gaseous Se(vinyl)2, name: divinylselenium by binary-encounter-Bethe (BEB) theory on G0W0 levels//ωB97X-D3(BJ) (remark: not checked against measurements) -> total electron-impact ionization cross section at 10 eV 0.481 Å², total electron-impact ionization cross section at 12 eV 1.29 Å², total electron-impact ionization cross section at 15 eV 3.20 Å², total electron-impact ionization cross section at 20 eV 6.50 Å², total electron-impact ionization cross section at 30 eV 11.1 Å², total electron-impact ionization cross section at 50 eV 14.5 Å²
gaseous IrMeCl, name: chloro(methyl)iridium by binary-encounter-Bethe (BEB) theory on G0W0 levels//ωB97X-D3(BJ) (remark: not checked against measurements; a ground state's spin is unsure) -> total electron-impact ionization cross section at 10 eV 0.339 Å², total electron-impact ionization cross section at 12 eV 1.24 Å², total electron-impact ionization cross section at 15 eV 3.24 Å², total electron-impact ionization cross section at 20 eV 6.52 Å², total electron-impact ionization cross section at 30 eV 10.6 Å², total electron-impact ionization cross section at 50 eV 13.7 Å²
gaseous Ge(OMe)3, name: trimethoxogermanium by binary-encounter-Bethe (BEB) theory on G0W0 levels//ωB97X-D3(BJ) (remark: not checked against measurements) -> total electron-impact ionization cross section at 10 eV 0.113 Å², total electron-impact ionization cross section at 12 eV 0.610 Å², total electron-impact ionization cross section at 15 eV 2.12 Å², total electron-impact ionization cross section at 20 eV 5.81 Å², total electron-impact ionization cross section at 30 eV 11.4 Å², total electron-impact ionization cross section at 50 eV 16.4 Å²
gaseous FeCl2(CO), name: carbonyldichloroiron by binary-encounter-Bethe (BEB) theory on Hartree-Fock orbitals with an ωB97M-V threshold (remark: not checked against measurements) -> total electron-impact ionization cross section at 10 eV 0.00201 Å², total electron-impact ionization cross section at 12 eV 0.0587 Å², total electron-impact ionization cross section at 15 eV 1.47 Å²